Task: estimate the r2SCAN+rVV10 result for the reaction Mo(CO)6 → Mo(CO)5* + CO on (101) surface of α-cristobalite SiO2 at a coverage of 4.9 NH2 nm⁻² (1.63 nm² surface unit cell) (remark: the slab has a lower form; the surface is metastable, as it has a lower form).
Answer: QTAIM charge of the reacting N atom at the transition state -1.57 e, QTAIM charge of the reacting Mo atom at the transition state 1.45 e and QTAIM charge of the reacting C atom at the transition state 1.11 e

Task: estimate the r2SCAN+rVV10 result for the reaction [C2H5S]* + Mo(CO)6 → [C2H5S]Mo(CO)5* + CO at a full inhibitor layer of diethyl sulfide (bound by Et2S → C2H5S* + C2H5*; 2.2 per nm²), less one molecule per cell, on bare (100) face of TiN (1.78 nm² surface unit cell) (remark: not checked against measurements; an unconfirmed saddle).
Answer: apparent activation energy relative to the separated reactants 0.03 eV and transition-state energy relative to the adsorbed state 1.26 eV

Task: estimate the r2SCAN+rVV10 result for the reaction [C5H6O2]H* + Ru(acac)2(CO)2 → [C5H6O2]Ru(acac)(CO)2* + Hacac (Ru(acac)2(CO)2 = bis(acetylacetonato)dicarbonylruthenium) at a full inhibitor layer of acetylacetone (enol) (bound by Hacac → C5H7O2* + ½ H2; 2.5 per nm²) on clean Ru(0001) (1.57 nm² surface unit cell) (remark: not checked against measurements; an unconfirmed saddle).
Answer: apparent activation energy relative to the separated reactants 1.56 eV and transition-state energy relative to the adsorbed state 2.76 eV

Q: What does HSE06-D3(BJ)//r2SCAN+rVV10 give for the reaction O-[C6H12BO2]* + HfCl4 → O-HfCl3* + [C6H12BO2]Cl at a full inhibitor layer of pinacolborane (bound by HBpin + H* → BC6H12O2* + H2; 3.3 per nm²) on a-HfO2 (6.7 OH/nm²) (1.19 nm² surface unit cell) (remark: not checked against measurements; a surface atom is drawn up, over an unknown barrier; an unconfirmed saddle; includes a rearrangement of the surface; one patch of a glass that a learned potential made; other bonds change too; the top may be a constrained point on the way into the layer)?
A: The apparent activation energy relative to the separated reactants is 1.08 eV and the transition-state energy relative to the adsorbed state is 1.59 eV.

Q: What does r2SCAN+rVV10 give for the reaction C4H9S* → C4H9* + S* at a full inhibitor layer of butanethiol (bound by BuSH → C4H9S* + ½ H2; 5.9 per nm²) on bare Cu(100) (1.01 nm² cell) (remark: this method missed its lab check on layers' densities and losses; the products may lie far above their lowest places)?
A: The heat of reaction at the DFT energy level (ΔE), to adsorbed products is 0.30 eV.

Q: What does r2SCAN+rVV10 give for the reaction Ta(NtBu)(NMe2)3 → C10H26N4Ta* + H* (by C-H scission; Ta(NtBu)(NMe2)3 = (tert-butylimido)tris(dimethylamido)tantalum) at a full inhibitor layer of butanethiol (bound by BuSH → C4H9S* + ½ H2; 6.1 per nm²), less one molecule per cell, on clean W(110) (1.48 nm² surface unit cell) (remark: not checked against measurements; from a constrained structure, not a true saddle; the reference layer relaxed to a lower form)?
A: The apparent activation energy relative to the separated reactants is 2.39 eV, the transition-state energy relative to the adsorbed state is 3.13 eV and the shift of the transition-state energy by the inhibitor, inhibited less uninhibited surface, each at its best site is 6.41 eV.